Simulation summary

CoNiPt2Si4 (No. 6), pressure: 1.5 GPa by r2SCAN => unit cell dimension a 5.267 Å, b 3.445 Å, c-axis lattice parameter 5.851 Å, crystallographic density D_x 9.699 g cm⁻³, mean nearest-neighbour (NN) spacing 2.314 Å, min. Ni–1NN distance 2.255 Å
Ni3Fe (R-3m), at 6 GPa by PBEsol => magnetization M 1.04 μB/atom; vs measured: Ni3Fe (Cu3Au type, Pm-3m) at ambient pressure: saturation moment per atom 1.2 μB (ordered, approximate)
Mo2NiPt (No. 10) by PBE => average of the 12 shortest interatomic distances from the Mo site 2.741 Å
ordered Ta0.5Nb0.5C (No. 187) by RPBE => V/N 11.4 Å^3/atom